{"formula": "Sn4Sc3Ca2", "sg": "P2_1/c", "xc": "r²SCAN", "saturation magnetisation μ_0M_s [T]": 0.046, "spin polarization at EF [%]": 34}
{"formula": "murchisite (Cr5S6)", "sg": "P-31c", "xc": "r²SCAN", "unscreened Drude plasma energy [eV]": 1.79, "smallest eigenvalue of the unscreened plasma frequency tensor [eV]": 1.69, "lowest-energy plasmon [eV]": 21.61, "solar-weighted absorptance of an optically thick sample [%]": 65, "visible light transmission (VLT) through a 10 nm film [%]": 52, "hyperbolic window width [eV]": 0.00}
{"formula": "C2H6N6O2", "sg": "Cc", "xc": "r2SCAN+rVV10", "carbon 2p occupation number per atom": 2.2, "C 2p-band center vs. VBM (occupied states) [eV]": -5.47, "hydrogen 1s occupation number per atom": 0.5, "H 1s-band center vs. VBM (occupied states) [eV]": -7.49, "oxygen 2p occupation number per atom": 4.5, "O 2p-band center vs. VBM (occupied states) [eV]": -3.40}
{"formula": "Nb2AsS10", "sg": "P2_12_12", "xc": "r2SCAN+rVV10", "Bader partial charge averaged over Nb sites [e]": 1.71, "Bader partial charge averaged over As sites [e]": 1.13, "Bader partial charge averaged over S sites [e]": -0.46}
{"formula": "ordered Ga0.75Al0.25P", "sg": "P-43m", "xc": "r²SCAN", "Vzz at the Ga nucleus [×10²¹ V/m²]": -0.015, "Ga quadrupolar asymmetry parameter ηQ": 0.00, "Ga quadrupolar coupling magnitude [MHz]": 0.061, "highest-frequency Ga NQR line [MHz]": 0.030, "Vzz at the Al nucleus [×10²¹ V/m²]": 0.00, "Vzz at the P nucleus [×10²¹ V/m²]": -2.20}
{"formula": "GaScSr2Te5", "sg": "Cmc2_1", "xc": "r2SCAN+rVV10", "effective mass of electrons [mₑ]": 0.33}
{"formula": "FeCrTa2", "sg": "P4/mmm", "xc": "r²SCAN", "remark": "metallic, and in good metals electrons carry most of the heat", "K/G": 2.42, "longitudinal wave speed cL [km s⁻¹]": 5.09, "transverse wave speed cT [km s⁻¹]": 2.63, "average elastic wave velocity vm [km s⁻¹]": 2.94, "Debye temp. [K]": 361, "κ_min [W/m·K]": 0.98}
{"formula": "SnTeO4", "sg": "Pnc2", "xc": "r²SCAN", "Eg (r2SCAN, no SOC) [eV]": 2.23}
{"formula": "C18H24N6NiS4", "sg": "C2", "xc": "r2SCAN+rVV10", "energy above the convex hull [meV/atom]": 217, "crystal binding energy relative to isolated atoms [eV atom⁻¹]": 4.58, "density [g/cm^3]": 1.61}
{"formula": "FeS2O8", "sg": "C2/m", "xc": "HSE06", "calculated band gap in one spin channel [eV]": 8.45}
{"formula": "FeBa2As2", "sg": "Ibam", "xc": "r2SCAN+rVV10", "Vzz at the As nucleus [×10²¹ V/m²]": -1.07, "As quadrupolar asymmetry parameter ηQ": 0.55, "As quadrupolar coupling magnitude [MHz]": 8.05, "highest-frequency As NQR line [MHz]": 4.23}
{"formula": "SrLa2Mn2O7", "sg": "I4/mmm", "xc": "r2SCAN+U", "L* value": 37, "CIELAB a*": 12, "yellowness (b*)": 2, "chroma C*": 12}
{"formula": "Zr2YbF11", "sg": "Ibam", "xc": "r²SCAN", "mean Bader atomic volume of ytterbium [Å3]": 11.7, "mean Bader atomic volume of zirconium [Å3]": 9.7, "mean Bader atomic volume of fluorine [Å3]": 14.4}
{"formula": "Sn5Mg4", "sg": "I4/mmm", "xc": "r²SCAN", "calculated Eg (with SOC) [eV]": 0.00}
{"formula": "CuBiAgF6", "sg": "C2/c", "xc": "r2SCAN+U", "ΔHf [eV atom⁻¹]": -1.97}
{"formula": "PuRhCdO6", "sg": "P-31c", "xc": "r2SCAN+U", "Bader partial charge averaged over Cd sites [e]": 1.45, "Bader partial charge averaged over Rh sites [e]": 1.48, "Bader partial charge averaged over Pu sites [e]": 2.68, "Bader partial charge averaged over O sites [e]": -0.94}
{"formula": "Ra2La2Fe4O11", "sg": "Cmmm", "xc": "r2SCAN+U", "Fe spin moment magnitude (with SOC) [μ_B]": 3.80}
{"formula": "Rb2TeCl2F4", "sg": "I4/mmm", "xc": "r2SCAN+rVV10", "mean Bader atomic volume of rubidium [Å3]": 28.0, "mean Bader atomic volume of tellurium [Å3]": 14.5, "mean Bader atomic volume of chlorine [Å3]": 37.4, "mean Bader atomic volume of fluorine [Å3]": 17.5}
{"formula": "Ni5Mn2As3", "sg": "Cmc2_1", "xc": "r²SCAN", "mean Bader atomic volume of manganese [Å3]": 11.0, "mean Bader atomic volume of nickel [Å3]": 11.7, "mean Bader atomic volume of arsenic [Å3]": 16.2}
{"formula": "Mn4Cu3LaO12", "sg": "Im-3", "xc": "r2SCAN+U", "mean Bader atomic volume of lanthanum [Å3]": 15.1, "mean Bader atomic volume of copper [Å3]": 9.4, "mean Bader atomic volume of manganese [Å3]": 6.8, "mean Bader atomic volume of oxygen [Å3]": 10.5}
{"formula": "IrTe2", "sg": "P-3m1", "xc": "r2SCAN+rVV10", "modulus of elasticity in shear [GPa]": 26.5, "tensile modulus [GPa]": 69.8, "Poisson's coefficient ν": 0.32, "density [g/cm^3]": 10.2, "bulk modulus [GPa]": 57.3, "universal anisotropy index A^U": 1.1, "expt.": "density = 10.3 g/cm³ (X-ray density), bulk modulus = 126 GPa"}
{"formula": "CuIrSr6", "sg": "C2/m", "case": "193Ir nuclear gamma resonance (NGR) spectrum", "xc": "r2SCAN+rVV10", "Ir isomer shift δ (vs. Ir metal) [mm/s]": 2.89}
{"formula": "BaRuN3", "sg": "Cmcm", "xc": "r²SCAN", "modulus of elasticity in shear [GPa]": 35.8, "tensile modulus [GPa]": 94.9, "Poisson's coefficient ν": 0.33, "density [g/cm^3]": 5.82, "bulk modulus [GPa]": 90.6, "universal anisotropy index A^U": 0.71}
{"formula": "Nb2TaTi", "sg": "P4/mmm", "xc": "r²SCAN", "titanium 3d occupation number per atom": 2.8, "EF-referenced center of mass of the occupied Ti 3d partial DOS [eV]": -1.18, "tantalum 5d occupation number per atom": 4.0, "EF-referenced center of mass of the occupied Ta 5d partial DOS [eV]": -1.75, "niobium 4d occupation number per atom": 4.4, "EF-referenced center of mass of the occupied Nb 4d partial DOS [eV]": -1.67}